Computed values

ZrCoIrIn (F-43m), (111) surface, ending in half a plane of Co over In; r2SCAN; WF 4.12 eV
Y2C3N6 (C2/m), phosphorus-for-nitrogen substitution (P_{N}), 4i position, fractional coordinates 0.01, 0, 0.24; HSE06 (remark: further charges may be stable); trap level Et − Ev (4+/2+) 0.38 eV; trap depth Ec − Et (4+/2+) 3.19 eV; trap level Et − Ev (2+/0) 1.25 eV; trap depth Ec − Et (2+/0) 2.32 eV